bond scission of adsorbed SiCl3CH3 that gives CH3* and SiCl3* on Si-terminated WSi2(112) with the tetragonal crystal structure by optB88-vdW//rev-vdW-DF2 (remark: the same calculation in rev-vdW-DF2 missed its lab check; only an estimate, as no saddle converged) → forward barrier E_a,fwd, referenced to the adsorbed reactant 1.98 eV, saddle-point energy with respect to the gaseous reactant 1.43 eV
Y-doped rutile TiO2 with 2 Y replacing Ti and 1 O vacancy per 8 formula units, film orientation: (101), in-plane lattice: clamped to MoO2, space group: P1, configuration: lowest in energy found, axes: ideal rutile cell by r2SCAN+rVV10 (remark: not checked against measurements; undoped rutile TiO2 comes out much too soft; includes local shifts around the defects) → mean Ti polar displacement ⟨u_a⟩ 0.080 Å, mean polar off-centring of titanium along the b axis 0.087 Å, avg. Ti polar shift ∥ c 0.001 Å, ionic polarization P_ion (nominal charges) 10.4 μC cm⁻²
an O vacancy with added H near the interface of amorphous Al2O3 on amorphous InGaZn4O7, 1.0 Å into the amorphous InGaZn4O7 from interface 1 by r2SCAN (remark: one site in one model; the passivant doesn't stay bonded at the defect; its depth differs with its charge; this method missed its lab check) → O–H separation at charge state +3 1.034 Å, harmonic O–H stretching wavenumber in charge state +3 2392 cm^-1, anharmonic O–H stretch-mode frequency at charge state +3 1821 cm^-1, harmonic O–²H stretching frequency, charge state +3 1741 cm^-1, anharmonic O-D stretching frequency, charge state +3 1418 cm^-1
As + Sb system (two neutral atoms in free space), energies in the center-of-mass system, classical scattering by the repulsive branch of the lowest state identified by scalar-relativistic MP2 (remark: not checked against measurements) → cross section for momentum transfer at an energy of 100 eV 4.73 Å², cross section for momentum transfer at an energy of 300 eV 3.02 Å²
gaseous MoCl5(NMe3)⁻, triplet, anion of: pentachloro(trimethylamine)molybdenum by ωB97M-V//ωB97X-D3(BJ) (remark: the singlet is spin-contaminated, so the true gap is probably about twice this) → ΔE_elec(singlet − triplet) 0.35 eV
interstitial K atom in a-SiC:H with 42% H, charge state +1, E_F at midgap, averaged over the lowest-energy site of each cell by r2SCAN+rVV10 on r2SCAN geometries (remark: not checked against measurements; the glass is a bond-switching model; the glass settled further in some cells) → solution energy referenced to bulk K -0.62 eV, solution energy (atomic K reference) -1.53 eV
bixbyite In2O3 (space group Ia-3), interstitial H next to interstitial O, charge -1, C3 symmetry, local vibrational mode: the 3rd highest of 5, 2-fold degenerate by RPBE at r2SCAN's lattice (remark: its lab check passed, but had no case like this) → harmonic wavenumber ν̃ 709 cm^-1
TiSi2O6 glass, reaction Ti-O + H2O → Ti-OH + H-O of one molecule with one Ti-O bond, local environment of one typical 1.8 Å bond: 5 O around the attacked Ti, 1 Si and 1 Ti on the leaving O, whose remaining bond makes 123° with that bond by PBE0-D3(BJ) on r2SCAN+rVV10 geometries (remark: barely checked against measurements; a learned potential made the glass; probably about 0.2 eV too low, to judge by coupled cluster on molecules; the search is unsure in glasses with a metal; the attacked bond doesn't fully break; a higher saddle may lie on the way) → E_TS (vs. free gas + empty glass) 0.59 eV
Cr-doped wurtzite AlN with Cr on 16.7% of cation sites, σ = 0, monodomain, single SQS configuration, Al40Cr8N48 by HSE06 (remark: not checked against measurements) → e33 2.13 C/m2, e31 -0.61 C/m2, e15 -0.11 C/m2, thin-film piezoelectric stress constant e31,f (clamped) -1.63 C/m2
freestanding anatase-phase (I41/amd) TiO2 nanosheet with (112) faces and 6 cation layers, equilibrium in-plane lattice, per-area values based on the as-cut area, adsorbate-free by r2SCAN+rVV10 (remark: not checked against measurements; the k-mesh can miss a band edge) → ionisation energy (mean of both faces) 8.18 eV, depth of the conduction band minimum below the vacuum level, averaged over both faces 5.49 eV, computed band-gap energy (counting any surface states) 2.69 eV
reaction MoH(Cp)* → Mo(Cp)* + H* on Si-terminated hexagonal MoSi2(10-11) by rev-vdW-DF2 (remark: this method puts whole depositions too far uphill) → reaction energy for separately adsorbed reactants and products 0.00 eV
C_Sn defect in a free-standing 1T-SnS2 monolayer by rev-vdW-DF2 (remark: one charge is never the lowest in HSE06 (negative U); such values missed their lab check) → (+/2+) level relative to the valence band maximum 0.29 eV, (+/2+) level's depth below the conduction band minimum 1.19 eV, (+2/+1) transition level referenced to vacuum -6.65 eV, (0/+) level relative to the valence band maximum 0.27 eV, (0/+) level's depth below the conduction band minimum 1.21 eV, (+1/0) transition level referenced to vacuum -6.67 eV
methylated amorphous SiO2 as a model for SiOCH, with 2.8 Si–CH3 nm⁻² and 1.4 OH nm⁻², reaction RuCpEt(CO)2 → Ru(C5H5)Et(CO)* + CO (RuCpEt(CO)2 = dicarbonyl(cyclopentadienyl)(ethyl)ruthenium) at a full inhibitor layer of (dimethylamino)trimethylsilane (bound by SiMe3(NMe2) + H* → SiC3H9* + C2H7N; 0.7 per nm²), 1.45 nm² periodic slab model by HSE06-D3(BJ)//r2SCAN+rVV10 (remark: not checked against measurements; one patch of a glass that a learned potential made; the slab may have a lower form) → reaction energy before product desorption, relative to the separated reactants 1.36 eV
gas-phase dissociative ionization e⁻ + NHtBu → (CH3)2CNH + CH3⁺ + 2 e⁻, parent molecule: tert-butylaminyl radical by ωB97M-V//ωB97X-D3(BJ) (remark: not checked against measurements) → thermodynamic threshold (T = 0 K) 10.32 eV
I_Si defect in the topmost plane of the Si-terminated (111) surface of NiSi2, I shifts off the site during geometry optimization by rev-vdW-DF2 → height of I relative to the top atomic plane of the clean surface 1.11 Å, I displacement from the ideal lattice site 1.11 Å, I–Ni NN distance 2.84 Å, I–Si NN distance 3.42 Å, Bader effective charge of I -0.22 e, maximum host-atom displacement Δr_max 0.10 Å
the aqueous cleavage of the B-O bond of BF2-OSi(OH)3 (a cluster model of borosilicate glass) by water, 3 further explicit waters, in pure water, associative path by LC-ωPBE-D3(BJ)/SMD//B3LYP-D4 (remark: this method missed its lab check; the change with temperature is unreliable) → per-bond log10 TST rate (rate in s⁻¹) in water alone at T = 80 °C 5.4, per-bond log10 TST rate (rate in s⁻¹) in water alone at T = 160 °C 7.0
Rh, migration of the Ag_Rh–v_Rh pair, path: the lowest for long-range travel by PBEsol → migration barrier 2.03 eV
layer of adsorbed NO on β-Mo2N(001) with mixed Mo/N termination, periodic surface cell of 1.08 square nanometres by r2SCAN+rVV10//rev-vdW-DF2 (remark: not checked against measurements) → mean adsorption energy (per adsorbate, negative for favorable adsorption) at a surface density of 0.9 nm⁻² -3.85 eV, mean adsorption energy (per adsorbate, negative for favorable adsorption) at a surface density of 1.9 nm⁻² -3.84 eV, mean adsorption energy (per adsorbate, negative for favorable adsorption) at a surface density of 2.8 nm⁻² -3.77 eV, mean adsorption energy (per adsorbate, negative for favorable adsorption) at a surface density of 5.6 nm⁻² -3.38 eV, mean adsorption energy (per adsorbate, negative for favorable adsorption) at a surface density of 10.2 nm⁻² -2.70 eV, mean adsorption energy (per adsorbate, negative for favorable adsorption) at a surface density of 11.1 nm⁻² -2.60 eV
perovskite SrTiO3:Ca (4 Ca_Sr per 8 f.u.), one quasi-random cell, (110) film at -2% biaxial strain, space group Pm by LDA (remark: not checked against measurements; the perovskite cell's tilts and polarity may come from its cation order; for one orientation of the dopants) → strain-induced energy change ΔE from the zero-stress state 48.1 meV per formula unit
amorphous indium gallium zinc oxide with an atomic ratio of In:Ga:Zn = 4:1:1, O atom (bonded to 3 In and 1 Zn at 1.98 to 2.48 Å), sample 1, generated by quenching, no defect introduced by HSE06 on r2SCAN geometries (remark: such values missed their lab check; a learned potential made the glass) → C_Q(¹⁷O) 3.27 MHz
SrTiO3 (space group Pm-3m), cubic perovskite lattice, sheared along [110] on the (001) plane, other strains unconstrained by r2SCAN (remark: in r2SCAN the structure is unstable, or nearly so, even before it's strained) → relative volume change at 1.4% shear strain 0.0 %, relative volume change at 3.5% shear strain 0.0 %, relative volume change at 7% shear strain 0.1 %, relative volume change at 10.5% shear strain 0.2 %, relative volume change at 14% shear strain 0.4 %, relative volume change at 17.5% shear strain 0.7 %
amorphous InGaZnO4 with a low mass density of 5.24 g cm⁻³, O atom (of a hydroxyl; neighbours Zn at 2.04 Å (which has 4 O), Zn at 2.18 Å (5 O), In at 2.24 Å (5 O); H at 0.968 Å; 0.97 Å from the defect) at interstitial H (charge -1; as a hydroxyl; nearest metals Zn at 2.5 Å, In at 2.7 Å, Zn at 2.7 Å, Ga at 3.0 Å and Zn at 3.2 Å) by r2SCAN ΔSCF (remark: a learned potential made the glass; metals trap two of the electrons, and in HSE06 such forms are almost never as stable as charge +1; includes a lasting rearrangement of the glass; without the cell's charged background, about 0.2 eV higher per unit of positive charge) → ΔE_B(O 1s) with respect to the pristine-film O average 1.29 eV
cubic BAs (space group F-43m), interstitial F, charge +1 by r2SCAN + T-matrix (remark: not checked against measurements; rough, as an atom is too loosely held to be harmonic; its structure depends on the supercell's size) → resonance frequency for phonon scattering 0.57 THz
gas-phase ion-pair formation e⁻ + GaH2(OMe) → GaH(OMe)⁺ + H⁻ + e⁻ by r2SCAN-D4//ωB97X-D3(BJ) (remark: not checked against measurements) → thermodynamic threshold (T = 0 K) 9.77 eV